short-circuited bottom SrRuO$_{3}$(001) (SrO-terminated) / tetragonal P4mm PbTiO$_{3}$(001) / top Pd(001) capacitor, 17 cation planes thick, ending in TiO2, cubic perovskite SrRuO3 and fcc Pd strained to fit the film, abrupt single-domain model, polarized toward the top interface, at the interface that the polarization points toward | r2SCAN+rVV10 (remark: not checked against measurements) | areal density of contacts from the film's O to the electrode's Pd 13.3 per nm² | shortest length of contacts from the film's O to the electrode's Pd 2.21 Å | mean length of contacts from the film's O to the electrode's Pd 2.21 Å | areal density of contacts from the film's Ti to the electrode's Pd 26.6 per nm² | shortest length of contacts from the film's Ti to the electrode's Pd 2.82 Å | mean length of contacts from the film's Ti to the electrode's Pd 2.82 Å